Simulation summary

[HSE06] GeF4 (space group I-43m): calculated direct band gap = 8.14 eV